First-principles data

1. In2Pt3 (space group P6_3/mmc), [1-100] axis strained uniaxially by -3%: PBEsol (remark: doubtful) near-Fermi-level density of states (DOS, window half-width ≈ 0.4 eV) 0.220 states/eV per atom
2. Ge10H16O5 (space group P1), at 2 GPa: HSE06+D3 theoretical bandgap 4.0 eV